r²SCAN gives Sc4Ir2Ag in R-3m, no. 166 an elastic constant C11 of 170 GPa, an elastic constant C12 of 95.4 GPa, an elastic constant C13 of 94.5 GPa, an elastic constant C33 of 170 GPa, an elastic constant C44 of 51.1 GPa and an elastic constant C14 of 13.2 GPa.
r²SCAN predicts that Ca2NiZn7 in P-4m2 has a small-sphere absorption in water over the 400–700 nm range of 21 μm²/μm³ and a small-sphere absorption in water over the 700–1350 nm range of 2.8 μm²/μm³.
r²SCAN predicts that PtCuAl2 in Fm-3m, no. 225 has a Bader partial charge averaged over Pt sites of -3.42 e, a Bader partial charge averaged over Cu sites of -0.55 e and a Bader partial charge averaged over Al sites of 1.99 e.
r²SCAN predicts that MoCrB2 in I-4m2, no. 119 has a highest spin moment in any atom-centred sphere of 1.35 μ_B.
r2SCAN+SOC gives NaPbInCl6 in P-31c a spin-orbit-induced spin splitting in the valence band of 0.00 meV, a linear spin-splitting coefficient for holes of 0.00 eV Å, a CB spin splitting of 0.00 meV and a conduction-band spin-splitting coefficient α of 0.00 eV Å.
r2SCAN+SOC gives Li2AgCuBr4 in Pmn21 an electronic band gap at the r2SCAN+SOC level of 2.03 eV.
r²SCAN gives K2TlYO4 in P2/m, no. 10 a CBM effective mass of 0.37 mₑ.
r²SCAN predicts that Pt4Cu3Ga in P4/mmm, no. 123 has a small-sphere absorption in water over the 400–700 nm range of 19 μm²/μm³ and a small-sphere absorption in water over the 700–1350 nm range of 4.2 μm²/μm³.
r2SCAN+U gives Ca2Fe(BO3)2 in P-1 a magnetic moment per atom of 0.00 μ_B/atom.
r²SCAN gives BaIrPdGe2 in I-4m2, no. 119 an imaginary part of the dielectric constant due to interband transitions at 3 eV of 8.7 and an imaginary part of the dielectric constant due to interband transitions at 5 eV of 6.6.
r²SCAN predicts that Ni2IrZn4 in I4/mmm, no. 139 has an unscreened Drude plasma energy of 4.95 eV, a lowest principal unscreened plasma frequency of 4.04 eV, a lowest bulk plasmon energy of 13.50 eV, a Q_LSP (−ε′/ε″) at 633 nm of 0.16, a solar energy absorption of an opaque layer of 41 % and a daylight transmittance of a 10 nm film of 27 %.
HSE predicts that chromium(III) telluride in R-3, no. 148 has a calculated energy gap of 0.00 eV.
r²SCAN gives ScGa5Al in P4/mmm, no. 123 an elastic constant C11 of 90.7 GPa, an elastic constant C12 of 49.8 GPa, an elastic constant C13 of 65.3 GPa, an elastic constant C33 of 104 GPa, an elastic constant C44 of 26.7 GPa and an elastic constant C66 of 0.1 GPa.
r²SCAN predicts that MgPd4Pt2 in C2/m, no. 12 has an elastic constant C11 of 274 GPa, an elastic constant C12 of 164 GPa, an elastic constant C13 of 118 GPa, an elastic constant C22 of 235 GPa, an elastic constant C23 of 154 GPa and an elastic constant C33 of 264 GPa.
r²SCAN predicts that Pr5Sn3 in I4/mcm, no. 140 has a net magnetisation without the 4f contribution of 3.31 μB per formula unit, a non-4f contribution to the magnetisation of 0.15 T and a P(EF) in % without 4f magnetic moments of 44.
r2SCAN+U gives NaSr2UF8 in I4/mmm, no. 139 a first-neighbor distance r(U–F) of 2.43 angstrom, a first-neighbor distance r(Sr–F) of 2.49 angstrom and a first-neighbor distance r(Na–F) of 2.51 angstrom.
r2SCAN shifted to the HSE06 gap gives Rb2HgZr3O8 in R3m a long-wavelength limit of the optical refractive index n∞ of 1.87, an ε∞ of 3.48, a refractive index at a wavelength of 589 nm of 1.91, a long-wavelength birefringence of 0.182, a birefringence at a wavelength of 589 nm of 0.208 and a V-number of 27.
r2SCAN+U predicts that LiCdPuO5 in C2/c, no. 15 has a volume per atom of 14.2 Å^3/atom.
HSE predicts that HfZr5N6 in C2/m, no. 12 has a calculated energy gap of 0.00 eV.
r²SCAN gives Bi6AuO12 in R-3 a magnetic moment per atom of 0.05 μ_B/atom.
r²SCAN predicts that Ba3Pd2Pt7 in R-3m, no. 166 has an imaginary part of the dielectric constant due to interband transitions at 3 eV of 11 and an imaginary part of the dielectric constant due to interband transitions at 5 eV of 6.2.
r²SCAN predicts that CaCoRuAs2 in I-4m2, no. 119 has a CIE L* of 76, an a* value of -2, a CIE b* of 11 and a CIE 1976 a,b chroma of 11.
r2SCAN shifted to the HSE06 gap predicts that Al8SbAs7 in F-43m, no. 216 has a long-wavelength limit of the optical refractive index n∞ of 2.89, an ε∞ of 8.34, a refractive index at a wavelength of 589 nm of 3.17, a lowest photon energy with direct absorption coefficient α_dir ≥ 1 μm⁻¹ of 2.48 eV, a calculated onset energy in excess of the band gap Eg of 0.83 eV and a lowest photon energy with direct absorption coefficient α_dir ≥ 10 μm⁻¹ of 3.39 eV.
r²SCAN predicts that LaPd3B in P4mm, no. 99 has an imaginary part of the dielectric constant due to interband transitions at 3 eV of 12 and an imaginary part of the dielectric constant due to interband transitions at 5 eV of 7.7.
r2SCAN+rVV10 predicts that Ba2AuP in Fm-3m, no. 225 has a formation enthalpy of -1.06 eV per atom.
r2SCAN shifted to the HSE06 gap predicts that Ag2Zn(SCN)4 in C2/c, no. 15 has a n at 589 nm along the indicatrix axis 3° from the crystallographic c axis of 1.79, a n (E ∥ b, λ = 589 nm) of 1.98 and an index of refraction at 589 nm approximately perpendicular to the bc-plane of 2.18.
r²SCAN predicts that Ca2Cu3AgSn4 in P-4m2, no. 115 has a ρλ product along the least favorable axis of 16.7 ×10⁻¹⁶ Ω m².
r²SCAN predicts that Ti3Ir4In in P4/mmm, no. 123 has a compression modulus of 234 GPa.
r²SCAN predicts that V4WRh in C2/m has a real part ε1 of the complex permittivity for 633 nm light of -3.6 and a dielectric loss factor ε″ at 633 nm wavelength of 33.
r²SCAN gives Na3Sn2ClF6 in R-3c a compression modulus of 23 GPa.
r²SCAN gives Ta2Ni2Au in P4/mbm an elastic shear modulus of 87.2 GPa, a Young's modulus of 232 GPa, a Poisson's ratio σ of 0.33, a calculated density of 15.3 g cm⁻³, a bulk modulus of 231 GPa and a Ranganathan–Ostoja-Starzewski anisotropy index of 0.83.
r²SCAN gives Sr2Pt4GaSi3 in P-4m2, no. 115 a compression modulus of 125 GPa.